First-principles data

[DFT (r2SCAN)] aluminum nitride (AlN), (B_Al–Ge_Al) defect complex, in the q = +1 charge state: QTAIM charge of a single N atom 1.0 Å away from the defect centre = -2.04 e, QTAIM charge of a single N atom 2.1 Å away from the defect centre = -2.14 e, q_Bader(N) averaged over 2 atoms 2.2 Å from the defect center = -2.34 e, q_Bader(Al) averaged over 2 atoms 2.6 Å from the defect center = 2.41 e, q_Bader(N) for one atom 3.0 Å from the defect center (lower of 2 distinct values at this distance) = -2.34 e, N Bader charge averaged over 2 atoms of the type with the higher signed value among 2 types 3.0 Å from the defect center = -2.14 e
[r2SCAN on r2SCAN+rVV10 geometries] pristine (0001) facet of β-phase Si₃N₄, N atom (bonded to 2 C and Ti, and to Si of the surface; one of 3 alike) of intact adsorbed Ti(NMe2)4, surface coverage 0.67 nm⁻² (remark: the surface is metastable, as it has a lower form; at best metastable, as a reacted form is lower): initial-state Bader charge of N (no core hole) = -1.45 e, final-state partial charge on N from Bader analysis, including the charge of the core hole = -1.31 e, Bader electrons gained by the adsorbate upon core-hole creation (overestimates the charge transfer) = 0.22, spread of initial-state N 1s binding-energy shifts over like sites (maximum minus minimum) = 0.23 eV